Computed values

According to r²SCAN+rVV10, an O atom (bonded to C, and to Hf of the surface; accepting an H bond from O) of intact adsorbed acetylacetone (enol) on hydroxylated ($\bar{1}$11) surface of monoclinic HfO$_{2}$ with 2.3 terminal and 2.3 bridging OH groups per nm² (surface coverage 0.76 nm⁻²) (remark: at best metastable, as a reacted form is lower; a bond of the surface opens) has a d_O-C of 1.34 Å, a bond length between adsorbate O and surface Hf of 2.09 Å, a H-bond distance as acceptor, measured to the H on the donor O of 1.73 Å and a z coordinate relative to the highest non-hydrogen atom of the slab without adsorbate of 0.5 Å.
According to optB88-vdW//rev-vdW-DF2, AlH(N(CH$_{3}$)$_{2}$) on the Al/Ir termination of IrAl(110) (remark: the same calculation in rev-vdW-DF2 missed its lab check; a bond is so stretched that an adsorbate may be little more than its pieces) has an E$_{f}$ (vs. Al(s), CH$_{4}$(g), NH$_{3}$(g), H$_{2}$(g)) of -0.96 eV.
At the scalar-relativistic MP2 level, an isolated neutral I–Bi atom pair (state: lowest found, energy reference: free atoms) (remark: not checked against measurements; lacks spin-orbit coupling, which matters here) shows a pair potential V(r) at r = 1.2 Å of 168.5 eV, a pair potential V(r) at r = 1.3 Å of 113.0 eV, a pair potential V(r) at r = 1.4 Å of 76.76 eV, a pair potential V(r) at r = 1.5 Å of 52.40 eV, a pair potential V(r) at r = 1.6 Å of 35.65 eV and a pair potential V(r) at r = 1.8 Å of 15.71 eV.
At the HSE06 on r²SCAN+rVV10 geometries level, rock-salt AlN with 12.5% Ge substitution and 4.17% compensating cation vacancies (both per cation site) (0 GPa, Al$_{40}$Ge$_{6}$N$_{48}$ quasirandom supercell, single configuration) (remark: this method missed its lab check) shows a calculated band gap E$_{g}$ (counting any defect levels) of 4.0 eV.
At the optB88-vdW//rev-vdW-DF2 level, cyclo[CCCHCHCH]* → CCHCHCHC* on the Al-terminated (110) slab of Al$_{3}$Ta (remark: the same calculation in rev-vdW-DF2 missed its lab check) shows an energy barrier for the surface reaction from the adsorbed initial state of 0.73 eV.
According to r²SCAN, In$_{2}$Ni$_{3}$S$_{2}$ (R$\bar{3}$m) (r2SCAN-optimized geometry) has a ballistic conductance per unit area across the (0001) plane of 0.278 ×10¹⁵ S/m², a ballistic conductance per unit area across the (10$\bar{1}$0) plane of 0.425 ×10¹⁵ S/m², a ballistic conductance per unit area across the (11$\bar{2}$0) plane of 0.432 ×10¹⁵ S/m² and a ballistic conductance per unit area across the (10$\bar{1}$1) plane of 0.419 ×10¹⁵ S/m².
According to transition-state theory on optB88-vdW//r²SCAN+rVV10, the reaction O-H* + Mo(PhEt)2 → O-Mo(PhEt)(PhEt·H)* (Mo(PhEt)2 = bis(ethylbenzene)molybdenum) at a full inhibitor layer of acetylacetone (enol) (bound by Hacac + OH* → C5H7O2* + H2O; 3.6 per nm²) on amorphous Al$_{2}$O$_{3}$ surface bearing 7.2 OH groups per nm² (1.11 nm² periodic slab, gas held at 10 Pa) (remark: not checked against measurements; a higher saddle may lie on the way; crowded by its periodic images; one patch of a glass that a learned potential made; the slab has a lower form; with estimated vibrations) has a log k (base 10, k in s⁻¹) for the surface reaction from the adsorbed state at 250 °C of -32.4.
According to rev-vdW-DF2, the conversion of adsorbed CHC(O)O and adsorbed oxygen into adsorbed CC(O)O and adsorbed OH on Ir(211) (remark: not checked against measurements) has a reaction energy with each species adsorbed separately of -0.19 eV.